* MgCdHg₃Te₅ in Imm2, (010)-oriented surface, 9.2 Å film: PBEsol ionization energy 5.14 eV
* SrSnTeO6 in P312, (11-20) surface, 10.7 Å film: PBEsol ionization energy 6.83 eV
* Tl₂ReCl₂Br₄ in C2/m, (110)-oriented surface, 11.5 Å film: HSE06 (remark: not the ground state) ionization energy 6.69 eV
* Sn₃GeO₈ in Immm, (010)-oriented surface, 9.9 Å film: PBEsol ionization energy 7.19 eV
* Ba2AlSiP in P21/m, (010) surface, 13.0 Å film: HSE12 ionization energy 3.21 eV
* molybdenum dioxide, (111) surface slab, about 8 Å thick: PBEsol ionization energy 4.66 eV
* PtS2 in P63mc, sheet, 2 layers: r2SCAN+D3(BJ) (remark: doubtful) ionization energy 6.14 eV
* MgZn₂O₃ in P-3m1, (11-20)-oriented surface, 7.5 Å film: HSE06 ionization energy 5.65 eV
* BeHgZnTe₃ in Imm2, (010)-oriented surface, 4.3 Å film: PBEsol ionization energy 4.98 eV
* CsScGeBr₆ in P312, (11-20)-oriented surface, 14.0 Å film: HSE06 ionization energy 7.00 eV
* indium oxide in R-3, (11-20)-oriented surface, 5.5 Å film: r2SCAN+D3(BJ)-ATM ionization energy 6.78 eV [experiment: In2O3 (Ia-3): ionisation energy = 8.15 eV]
* In₂TeSe in P-3m1, 2D slab, 2 layers: HSE06+D3(BJ) ionization energy 5.94 eV